DFT results

With HSE06, we obtain for a P_Ge-Si_Ge pair in diamond-cubic germanium (Fd-3m) (C3v-symmetric defect of charge +1, computed at the measured unit-cell dimensions) a bond length Si-P (at the defect, 64-site cell, one k-point) of 2.349 Å.